We ran BEEF-vdW on monoclinic La₃Zn₈In₃ intermetallic (space group C2/m) and found that its density of states within about 0.4 eV of the Fermi level is 0.561 states/eV per atom. When Rh substituting for Cr in C11b Cr2Al (space group I4/mmm) (1 in 18) is calculated with HSE, the density of states within about 0.4 eV of the Fermi level is 0.432 states/eV per atom. We ran GGA-PBEsol on neutral interstitial Ag in tetragonal Sr₂Pd₃AgBi₄ intermetallic (space group P4̄m2) (30 atoms/cell) and found that its density of states within about 0.4 eV of the Fermi level is 0.407 states/eV per atom. We ran r²SCAN on monoclinic BaCaMg intermetallic (space group C2/m) and found that its density of states within about 0.4 eV of the Fermi level is 1.173 states/eV per atom. We ran GGA-PBEsol on Sn substituting for Ta (11-fold site) in α-Ta5Si3 (space group I4/mcm) (10% Sn) and found that its density of states within about 0.4 eV of the Fermi level is 0.394 states/eV per atom. We ran r²SCAN-L on B82-Zr2Al (space group P63/mmc) and found that its density of states within about 0.4 eV of the Fermi level is 0.941 states/eV per atom. We ran GGA-PBEsol on monoclinic Ti₅NbC₃ (titanium niobium carbide) (space group C2/m) and found that its density of states within about 0.4 eV of the Fermi level is 0.623 states/eV per atom. When the neutral Nb vacancy (next to 3 C and 3 N) in hexagonal Nb₃TaC₂N₂ (space group P6̄m2) (32 atoms/cell) is calculated with mBEEF, the density of states within about 0.4 eV of the Fermi level is 0.316 states/eV per atom. We ran revTPSS on trigonal Mo₂Ta₂CN (space group P3̄m1) and found that its density of states within about 0.4 eV of the Fermi level is 0.566 states/eV per atom. When Ta substituting for Mo in A15 Mo3Ge (space group Pm-3n) (1 in 24) is calculated with HSE, the density of states within about 0.4 eV of the Fermi level is 0.396 states/eV per atom. We ran GGA-PBEsol on A15 AuNb₃ and found that its density of states within about 0.4 eV of the Fermi level is 1.161 states/eV per atom. We ran GGA-PBEsol on Pt substituting for Nb in CrB-type NbB (space group Cmcm) (1 in 14) and found that its density of states within about 0.4 eV of the Fermi level is 0.315 states/eV per atom.